Simulation summary

## amorphous HfO₂ with 6.7 F/nm², top Hf atom (originally bonded to 5 F and 1 O) carrying 2 OCH3 (the surface has 2 F fewer), 1.19 nm² cell
r2SCAN+rVV10 results
remark: one patch of a glass that a learned potential made; the surface is metastable, as it has a lower form
Hf Bader charge: 2.78 e
Q_Bader(ligands, total): -1.31 e
outward relaxation of the Hf atom: 0.04 Å
shortest bond length between the Hf atom and the surface: 1.98 Å
number of surface atoms still bonded to the Hf atom: 3

## (100) HfF₄, top Hf atom (originally bonded to 6 F) carrying 4 NMe2 (the surface has 4 F fewer), 1.52 nm² cell
r2SCAN+rVV10 results
Hf Bader charge: 2.53 e
Q_Bader(ligands, total): -2.09 e
outward relaxation of the Hf atom: 1.77 Å
shortest bond length between the Hf atom and the surface: 2.22 Å
number of surface atoms still bonded to the Hf atom: 2

## amorphous HfF4, top Hf atom (originally bonded to 6 F) carrying 1 I (the surface has 1 F fewer), 1.39 nm² cell
r2SCAN+rVV10 results
remark: one site of one small amorphous model
Hf Bader charge: 2.72 e
outward relaxation of the Hf atom: 0.00 Å
shortest bond length between the Hf atom and the surface: 2.06 Å
number of surface atoms still bonded to the Hf atom: 4

## tetragonal PbTiO3 [P4mm], Hf on Ti's site
r²SCAN results
Bader charge of the Hf atom in charge state 0: 2.64 e